Simulation summary

| Compound | Symmetry | Case | Method | Remark | Result |
|---|---|---|---|---|---|
| interstitial O atom in the vicinity of the a-HfO2/a-In2O3 interface | - | 0.3 Å into the amorphous HfO2 from interface 2, bonded to 1 Hf + 2 O at charge +2, bonded to 3 Hf at charge -2 | HSE06 | one site in one model | integrated spin density in charge state +2 0.00 Bohr magnetons; minimum bond length at the O atom (O–O bond), charge state +2 1.410 Å; IAO charge of the O atom, charge state +2 -0.01 e |
| the reaction Ir(hfac)(CO)2* → Ir(CF3C(O)CC(CF3)O)(CO)2* + H* on Ir(211) precovered with 2.2 B per nm² | - | 1.82 nm² cell, hfac: hexafluoroacetylacetonate | harmonic transition-state theory on RPBE//rev-vdW-DF2 | may be too fast, as any rise to the separated fragments isn't counted | log10 kf(200 °C) in s⁻¹ -6.5; log10 kf(300 °C) in s⁻¹ -3.1; log10 kf(400 °C) in s⁻¹ -0.7; log10 of the reactive uptake coefficient per gas-surface collision at T = 300 °C -8.0 |
| (0001)-oriented beta-Si3N4 with surface concentrations of 6.0 OH/nm2 and 6.0 NH/nm2 | - | reaction O-H* + WF6 → O-WF5* + HF (first ligand exchange), 1.50 nm² cell | HSE06-D3(BJ)//r²SCAN+rVV10 | one edge is a state of the slab's back | vacuum-referenced LUMO level of the slab after the step and desorption of any gaseous product -5.01 eV |
| unsupported 10-cation-layer slab model of the rutile (P42/mnm) GeO2 (101) surface | - | bare | one-shot HSE06 on r²SCAN+rVV10 orbitals and geometries | not checked against measurements; the k-mesh can miss a band edge | average ionization potential of the two surfaces 8.66 eV; electron affinity averaged over both surfaces 5.22 eV; calculated VBM–CBM gap (counting any surface states) 3.45 eV |
| 4H-SiC | - | substitutional Nb on the Si site, 4H polytype, charge 0, spin 1/2, on the quasi-cubic site of Si, about C1 symmetry, nucleus: Nb with 4 C at 2.02 to 2.12 Å, part of the defect and with the most spin | DD-PBE0 on HSE06 geometries | transition-metal guests' couplings missed their lab check; not fully relaxed; much of the isotropic part may be the PAW potential's error; the PAW potential put a test molecule's isotropic part far off; the orbital term is left out, and may be large | ⁹³Nb isotropic hyperfine coupling constant -113 MHz |
| clean Cu2O(111) | - | C atom (bonded to H, 2 C and Ru; one of 6 alike) of intact adsorbed Ru(EtCp)2, coverage 0.81 per nm² | r²SCAN on r²SCAN+rVV10 geometries | another termination may be more stable; the surface is metastable, as it has a lower form | ground-state Bader charge of C -0.10 e; Bader charge on C in the core-hole state, including the charge of the hole -1.21 e; change in adsorbate Bader electron population from the ground state to the core-hole state (overestimates electron transfer) 0.17; initial-state C 1s CLS range over like atoms (max − min) 0.22 eV |
| amorphous InGaZnO4 surface with 6.9 OH groups per nm² | - | band of the umbrella of CH3 bonded to Sn (3 modes per cell) at the reacting site before the step O-SnMe3* + H2O → O-SnMe2(OH)* + CH4 (earlier: SnMe4 binds at O-H and loses Me as CH4), 1.2 nm² cell | rev-vdW-DF2 | such values missed their lab check in r2SCAN+rVV10; one small patch, and a learned potential made the glass | intensity-weighted mean harmonic frequency 1161 cm^-1 |
| cassiterite (SnO2) | - | substitutional Ca on the Sn site, charge -1, spin 1/2, about Cs symmetry, nucleus: Ca with 6 O at 2.19 to 2.37 Å, part of the defect, 2.37 Å from the atom with the most spin | r²SCAN on HSE06 geometries | - | ⁴³Ca nuclear quadrupole coupling constant -3.50 MHz; net unpaired spin inside the atomic Voronoi polyhedron -0.005 electrons |
| CF2 adsorbed on a bare RuO2(110) slab | - | coverage 0.85 per nm², intact | r²SCAN+rVV10 | the slab's magnetism is unchecked; the slab's magnetism is probably much exaggerated | shortest bond from adsorbate C to surface Ru 2.16 Å; shortest bond from adsorbate C to surface O 1.35 Å; largest C-F bond length change upon adsorption 0.051 Å |
| amorphous indium gallium oxide with an atomic In:Ga ratio of 1:1 | - | O atom (bonded to 3 In and 1 Ga; 3.75 Å from the defect) at an O vacancy with one H 3.4 Å away (charge -1; as H on metal; the missing O was bonded to 3 In and 1 Ga; the metals nearest to the vacant site are In at 1.5 Å, In at 2.0 Å, Ga at 2.2 Å, In at 3.3 Å and Ga at 3.6 Å) | LAK on r²SCAN geometries | such values missed their lab check; a learned potential made the glass; metals trap two of the electrons, and in HSE06 such forms are almost never as stable as charge +1; the sign means little, as η is near 1 | C_Q(¹⁷O) -1.47 MHz |
| otherwise H-covered Ge(001)-2×1 | - | reaction CH3* + H* → CH4(g) (recombinative desorption) at neighbouring atoms of two dimers in one row (Ge-CH3 and Sn-H), 2.56 nm² cell | r²SCAN+rVV10 | this method missed its lab check on barriers | Ea 2.23 eV; reverse activation energy from the adsorbed products 1.52 eV |
| the reaction SiH2Cl2* → SiH2Cl* + Cl* on Si-terminated NiSi2(111) precovered with 15.6 Si per nm² | - | 1.15 nm² cell | RPBE//rev-vdW-DF2 | - | ETS relative to the gas-phase reactant 1.05 eV; ΔΔE_TS (covered − clean, each vs. gas phase) 0.01 eV |
| amorphous indium gallium oxide with an atomic In:Ga ratio of 1:2 | - | O atom (neighbours Ga at 1.86 Å (which has 4 O), Ga at 1.93 Å (4 O), Ga at 2.00 Å (5 O)), defect-free, quenched sample 6, 1 eV broadening, energy scale calibrated to ZnO's measured peak | LAK with a full core hole on r²SCAN geometries | such values missed their lab check; a learned potential made the glass | O K-edge onset energy (σ = 0.25 Mb) 532.76 eV; centroid energy of the O K-edge absorption spectrum between 528 and 548 eV 538.80 eV; 1st peak energy in O K-XANES (of 3 peaks) 535.2 eV; O K-edge photoabsorption peak location (no. 2 of 3) 538.5 eV; hν at O K-edge XAS peak 3 of 3 546.8 eV |
| AlH2(2,4-pentanedionato) on the Al-terminated (10-11) facet of Ni2Al3 | - | acac: acetylacetonate | rev-vdW-DF2 | this method missed its lab check; a bond is so stretched that an adsorbate may be little more than its pieces | adsorbate binding energy (negative = attractive) -3.02 eV; E_f (vs. Al(s), CH4(g), H2O(g), H2(g)) 1.22 eV |
| hexagonal BN | - | complex formed by substitutional O on the N site and substitutional Al on the B site, at the measured lattice, charge 0, spin 1/2, about Cs symmetry, nucleus: N with 2 B at 1.40 to 1.42 Å and 1 Al at 1.78 Å, 3.66 Å from the atom with the most spin, mean of 2 alike | r²SCAN on HSE06 geometries | in a test radical the isotropic part was over 25% off the all-electron value | isotropic ¹⁴N hfcc 2.82 MHz; axial part b of the ¹⁴N hyperfine interaction (A∥ = a_iso + 2b) 0.47 MHz |
| clean GaAs(001)-β2(2×4) | - | neutral S atom on As's site, 2.55 nm² cell | HSE06-D3(BJ)//r²SCAN+rVV10 | r2SCAN+rVV10 missed its lab check; includes a rearrangement of the surface; the reference has a trapped carrier, so it depends on that one's depth | segregation energy from the seventh atomic layer to the third atomic layer (a threefold site next to one anion) (negative if favourable) -1.09 eV |
| clean (10-10) AlN | - | reaction AsH3(g) → AsH2* + H* (dissociative adsorption; AsH2 goes to the Al atom and H to the N atom) at two bonded surface atoms (bare Al and bare N), 1.23 nm² cell | RPBE//r²SCAN+rVV10 | r2SCAN+rVV10 missed its lab check on barriers | reaction barrier with respect to the adsorbed initial state 0.76 eV; transition-state energy relative to the separated reactants 0.36 eV; Ea,rev 1.99 eV |
| amorphous Ga-Zn oxide (Ga:Zn = 1:1) | - | Zn atom (bonded to 4 O; 2.60 Å from the defect) at interstitial H (charge -1; as a hydroxyl; nearest metals Ga at 2.5 Å, Zn at 2.6 Å, Zn at 2.7 Å, Ga at 2.7 Å and Ga at 3.6 Å) | LAK on r²SCAN geometries | such values missed their lab check; a learned potential made the glass; metals trap two of the electrons; includes a lasting rearrangement of the glass | C_Q(⁶⁷Zn) -19.0 MHz |
| Al-doped InP (F-43m, 6.25% of In sites substituted, 1.2×10²¹ cm⁻³) | - | periodic array of neutral dopants, at the undoped r2SCAN+rVV10 lattice, no spin-orbit coupling | TASK on r²SCAN geometries | not checked against measurements | calculated Eg (undoped host) 1.814 eV; calculated HOMO–LUMO gap of the doped supercell over the sampled k-points 1.892 eV |
| GaAl3P4 | P-43m | substitutional Rh on the Al site, an ordered alloy | HSE06 | less sure for a partly filled d or f shell; a charge may not be stable | double donor level (+2/+1) above Ev 0.17 eV; double donor level (+2/+1) below Ec 2.14 eV; double acceptor level (−1/−2) above Ev 2.28 eV; double acceptor level (−1/−2) below Ec 0.03 eV |
| atomic O on the Ti(0001) surface | - | 1.9 O atoms/nm², most stable site | rev-vdW-DF2 | magnetic, but relaxed without spin | frequency ν of the softest of the three localized O modes with the host held fixed 398 cm^-1; median of the three oxygen vibration frequencies in the rigid-lattice approximation 399 cm^-1; O vib. freq. (fixed host, max. of 3 modes) 469 cm^-1 |
| transition state of sulfur in-diffusion at the scandium-terminated ScSi(010) surface | - | axes c < a < b, 1.7 S atoms/nm², between its most stable site up to 2.15 Å deep and that 2.15 to 4.3 Å deep | rev-vdW-DF2 | a whole plane shifted sideways, so it may depend on the slab's size; the saddle leads to a state with a displaced host atom | frequency ν of the softer of the two S vibrations perpendicular to the diffusion path, host held fixed 332 cm^-1; frequency ν of the stiffer of the two S vibrations perpendicular to the diffusion path, host held fixed 337 cm^-1 |
| zinc-blende GaAs | F-43m | Zn on Ga's site next to a vacancy of As, net spin 1 μB at charge +1 and 0 μB at charge 0, in a metastable form at charge 0 | r²SCAN + one-dimensional multiphonon theory with HSE06 coupling | one charge is never the lowest (negative U); one vibration describes it poorly; one charge would lose its carrier to a band; other routes probably dominate; such values missed their lab check badly, and real capture can be far faster | direct multiphonon-emission cross section for conduction-band electron capture at 300 K, q = +1 6.7e-17 cm² |
| wurtzite GaN co-doped with Sr (8.33% of cation sites) and Ge (8.33% of cation sites) | - | stress-free, one quasi-random Ga40Sr4Ge4N48 cell, lowest unconstrained path found for polarization reversal in 48 formula units | LDA | not checked against measurements | polarization reversal barrier 89.5 meV per formula unit |
| Pmc21 MgZnO2 doped with 1.3×10^21 cm^-3 Cl on O sites (3.12% substitution) | - | ordered alloy, periodic array of neutral dopants, site beside 2 Mg and 2 Zn, at the undoped r2SCAN lattice, site symmetry m, no spin-orbit coupling | LAK on r²SCAN geometries | the same calculation in HSE06 missed its lab check; another form is close in energy, and other methods may prefer it | calculated electron-induced band gap change in the pristine host (jellium model, equal carrier density) -0.011 eV; absorption-edge blueshift for the pristine host with as many added electrons and a uniform compensating background 1.085 eV; electron optical effective mass (undoped host, same electron concentration, jellium background) 0.504 m₀; unscreened plasma frequency of the undoped host with the same number of electrons in a jellium background 1.90 eV |
| Ta2N | P-31m | Fe impurity, rich limits set by the pure elements or spontaneous vacancies, ignoring other compounds | PBEsol on r²SCAN geometries | the same calculation in r2SCAN missed its lab check | Q (V_Ta mechanism, equilibrium, Ta-rich, from the most stable site) 5.53 eV; Q (V_Ta mechanism, equilibrium, N-rich, from the most stable site) 3.95 eV |
| diamond (C) | - | complex formed by a substitutional Sn impurity and a substitutional Al impurity, charge +1, atom: C with 3 C at 1.50 to 1.61 Å, 1 Al at 1.80 Å and 1 Sn at 2.37 Å, 1.8 Å from the defect | HSE06 ΔSCF on r²SCAN geometries | such values missed their lab check; one k-point can split like atoms by about 0.3 eV | ΔEB(C 1s) relative to the perfect crystal -0.35 eV |
| bare W(110) slab | - | one impact of a neutral 50 eV Ar atom, incident at 75° from the normal, on a line that passes 1.83 Å from W at the top and 1.43 Å from W at the top, slab at 0 K, depths below the host's highest atom, negative above it | r²SCAN molecular dynamics | one trajectory, not a mean | potential energy gain after 0.8 fs -0.03 eV; potential energy gain after 5 fs -0.03 eV; potential energy gain after 9.2 fs -0.02 eV; potential energy gain after 13.4 fs -0.02 eV; potential energy gain after 17.6 fs -0.01 eV; potential energy gain after 21.8 fs 0.00 eV |
| Cr adatom on bare InP(110) | - | - | r²SCAN+rVV10 | this method missed its lab check on metal adatoms; one such structure, met by chance | free-atom-referenced adsorption energy once the atom has entered or restructured the surface -2.683 eV |
| rhombohedral Sb2Te3 | - | Si in an interstitial position, with the pure elements as reservoirs | HSE06 | an unsure finite-size correction; a lower state may be missing; not checked against measurements | formation energy in the +4 charge state with the Fermi level at the valence band maximum 1.00 eV |
| Al8SbAs7 | F-43m | substitutional Hf on the Al site, an ordered alloy, on the 16e site with 4 As neighbours at a mean 2.48 Å, with the pure elements as reservoirs | HSE06 | a hybrid suits this metal reservoir poorly; not checked against measurements | formation energy with the Fermi level at midgap 0.80 eV; preferred defect charge q with the electron chemical potential at mid-gap 1 e; formation energy in the +1 charge state with the Fermi level at the valence band maximum -0.03 eV; formation energy in the 0 charge state with the Fermi level at the valence band maximum 1.38 eV |
| Ru(10-10) at a terrace loading of 9.8 O/nm² | - | etch step *RuO + *O → RuO2(g) (the Ru is an adatom, and takes O from the terrace), 0.92 nm² cell | rev-vdW-DF2//r²SCAN+rVV10 | not checked against measurements; another form of the site takes a further ligand with no barrier; its electronic state is in doubt; r2SCAN+rVV10's magnetism here may be an artefact | Ea 0.14 eV; reverse activation energy from the adsorbed products 0.39 eV |